DFT results

Q: What does r2SCAN+rVV10 give for a neutral gallium-on-arsenic antisite defect (Ga_As) (site 3 of 4) in Ga3B5N4As4 (space group Cm, No. 8) (32-site supercell)?
A: The N(E) within ~0.4 eV of EF is 0.087 states/eV per atom.

Task: estimate the HSE06 result for mercury-site zinc (Zn_Hg) in Cd2Hg2SeTe3 (space group P-4m2, No. 115) (1 of 8 replaced) (remark: doubtful: it includes the strain energy of another functional's geometry).
Answer: energy of substitution -0.64 eV

Task: estimate the r2SCAN result for a two-dimensional crystal of rhodium gallium selenide RhGaSe3.
Answer: electron affinity χ 4.74 eV

Task: estimate the AM05 result for the rubidium potassium platinum telluride RbKPtTe2 (space group Imm2, No. 44) (remark: doubtful).
Answer: hole eff. mass (directional harmonic avg.) 1.731 mₑ

Task: estimate the HSE06 result for iridium-site gold (Au_Ir) (site 1 of 2) in intermetallic Ru3Ir2 (space group P-6m2, No. 187) (x_Au = 6.25%).
Answer: N(E) within ~0.4 eV of EF 0.675 states/eV per atom

Task: estimate the optPBE-vdW result for silver-site mercury (Hg_Ag) (site 1 of 2) in francium silver hafnium selenide Fr2Ag2HfSe4 (space group C2, No. 5) (1 of 8 replaced) (remark: doubtful: the moment doesn't fit the electron count, so bands are partly filled on this k-mesh).
Answer: total spin moment ms of the cell 0.740 μ_B and largest local spin magnetic moment μ_spin 0.167 μ_B

Q: What does HLE16 give for sulfur-site chlorine (Cl_S) in Cu2Al2STe3 (space group C2, No. 5) (1 of 4 replaced) (remark: doubtful)?
A: The total spin moment ms of the cell is 0.991 μ_B.

Q: What does HSE12s give for the (010) surface of Cu2GeS3 (space group Fdd2) (5.6 Å film)?
A: The electron affinity χ is 5.25 eV.

Task: estimate the LDA result for niobium-site bismuth (Bi_Nb) in hafnium niobium nitride Hf3NbN4 (space group R-3m, No. 166) (1 of 4 replaced) (remark: doubtful: it includes the strain energy of another functional's geometry).
Answer: energy of substitution 6.55 eV

Task: estimate the PBEsol result for S substituting for Te (site 5 of 7) in Cd4Hg3Te7 (space group C2) (1 in 14).
Answer: energy of substitution -0.33 eV

Q: What does r2SCAN give for a (100)-oriented intermetallic Sc2In3 surface (space group P4/m, No. 83) (17.7 Å thick)?
A: The workfunction is 3.87 eV.

Task: estimate the HSE12s result for a (100)-oriented intermetallic V2In surface (space group I4/mmm, No. 139) (7.9 Å thick).
Answer: N(E) within ~0.2 eV of EF 0.571 states/eV per atom

Q: What does mBEEF give for the (100) surface of YCuOSe (space group P4/nmm) (9.6 Å film)?
A: The E_vac − E_VBM is 3.85 eV.

Task: estimate the r2SCAN result for a (010)-oriented intermetallic Pd4Au7 surface (space group P-1, No. 2) (9.7 Å thick).
Answer: workfunction 5.12 eV

Task: estimate the r2SCAN result for the yttrium palladium germanide YPdGe2 (space group C2/m, No. 12).
Answer: lattice parameter a 17.02 Å, unit-cell parameter b 8.720 Å and unit-cell edge length c 4.300 Å

Task: estimate the PBEsol result for BaMg4GeSi2 (space group P4/mmm, No. 123).
Answer: N(E) within ~0.4 eV of EF 0.186 states/eV per atom